bare NiSi(010), in the setting Pnma, whose b is the shortest axis, C atom (in C2H5; bonded to 2 H and C, and to Si of the surface) of reacted ZnEt2 (split into C2H5Zn (on Ni and Si) and C2H5 (on Si)), coverage 0.44 per nm² by r²SCAN on r²SCAN+rVV10 geometries (remark: the thin slab distorts; the surface is metastable, as it has a lower form; other products may be lower) → Bader charge of C (ground state) -0.65 e, Bader charge of C (with the core hole, counting its charge) -1.36 e, adsorbate's gain of Bader electrons with the core hole (which overstates the charge transfer) 0.41
4H-CSi [P63mc], W at an interstitial site, 4H polytype, charge 0, atom: C with 4 Si at 1.87 to 2.02 Å and 1 W at 2.33 Å, 2.3 Å from the defect by r²SCAN → Bader charge of C (ground state) -2.54 e, change in the Bader charge of C (from the perfect crystal) 0.19 e
α-Al2O3 [R-3c], C on Al's site next to a vacancy of O, charge +3, atom: C with 3 O at 1.29 to 1.30 Å, part of the defect by r²SCAN → Bader charge of C (ground state) 2.32 e
hydroxylated α-cristobalite SiO2(101) (single silanols, 4.9 OH/nm²), C atom (in C7H12HfN; bonded to 3 H and N; C-N 1.45 Å) of the adsorbed product of the step O-Hf(C5H5)(NMe2)2* + H2 → O-HfH(C5H5)(NMe2)* + HNMe2 (earlier: HfCp(NMe2)3 binds at O-H and loses NMe2 as HNMe2), at a coverage of 0.61/nm² by r²SCAN on r²SCAN+rVV10 geometries (remark: the product may have lower forms) → Bader charge of C (ground state) 0.36 e, Bader charge of C (with the core hole, counting its charge) -0.76 e, adsorbate's gain of Bader electrons with the core hole (which overstates the charge transfer) 0.09
adsorbate-free Ru(0001), C atom (bonded to H and C, and to 3 Ru of the surface; one of 2 alike) of intact adsorbed C2H2, at a coverage of 0.99/nm² by r²SCAN on r²SCAN+rVV10 geometries → Bader charge of C (ground state) -0.41 e, Bader charge of C (with the core hole, counting its charge) -1.18 e, adsorbate's gain of Bader electrons with the core hole (which overstates the charge transfer) 0.99
a-HfO2 (6.7 OH/nm²), C atom (bonded to 2 H, C and S) of intact adsorbed EtSH, at a coverage of 0.84/nm² by r²SCAN on r²SCAN+rVV10 geometries (remark: one small patch, and a learned potential made the glass) → Bader charge of C (ground state) -0.06 e, Bader charge of C (with the core hole, counting its charge) -1.08 e, adsorbate's gain of Bader electrons with the core hole (which overstates the charge transfer) 0.15
bare Si(100), with buckled dimers (p(2×2)), C atom (bonded to 3 H and Al, and to Si of the surface) of intact adsorbed AlHMe2, coverage 0.85 per nm² by r²SCAN on r²SCAN+rVV10 geometries (remark: at best metastable, as a reacted form is lower) → Bader charge of C (ground state) -0.98 e, Bader charge of C (with the core hole, counting its charge) -1.51 e, adsorbate's gain of Bader electrons with the core hole (which overstates the charge transfer) 0.34
bare, unpassivated amorphous InGaZnO4, C atom (in C4H10Ga; bonded to 2 H, C and Ga; C-C 1.53 Å, C-Ga 1.96 Å) of reacted GaEt3 (split into C4H10Ga (on O) and C2H5 (on Ga)), at a coverage of 0.86/nm² by r²SCAN on r²SCAN+rVV10 geometries (remark: one small patch, and a learned potential made the glass; other products may be lower) → Bader charge of C (ground state) -0.36 e, Bader charge of C (with the core hole, counting its charge) -1.20 e, adsorbate's gain of Bader electrons with the core hole (which overstates the charge transfer) 0.19
bare Mo(110), C atom (bonded to 2 H and 2 C; C-C 1.51 to 1.52 Å) of intact adsorbed BuNH2, coverage 0.89 per nm² by r²SCAN on r²SCAN+rVV10 geometries → Bader charge of C (ground state) 0.05 e, Bader charge of C (with the core hole, counting its charge) -1.10 e, adsorbate's gain of Bader electrons with the core hole (which overstates the charge transfer) 0.40
Ir(111) with a quarter monolayer of O adsorbed at fcc hollows in a (2×2) pattern, C atom (bonded to H and 2 C, and to Ir of the surface) of intact adsorbed MgCp2, at a coverage of 0.98/nm² by r²SCAN on r²SCAN+rVV10 geometries (remark: partly dissociated, with a bond stretched by over 18%) → Bader charge of C (ground state) -0.14 e, Bader charge of C (with the core hole, counting its charge) -1.12 e, adsorbate's gain of Bader electrons with the core hole (which overstates the charge transfer) 0.71
adsorbate-free W(110), C atom (in C2H5; bonded to 3 H and C, and to W of the surface) of reacted GaEt3 (split into C4H10Ga (on W) and C2H5 (on W)), at a coverage of 0.88/nm² by r²SCAN on r²SCAN+rVV10 geometries (remark: other products may be lower) → Bader charge of C (ground state) -0.05 e, Bader charge of C (with the core hole, counting its charge) -1.10 e, adsorbate's gain of Bader electrons with the core hole (which overstates the charge transfer) 0.62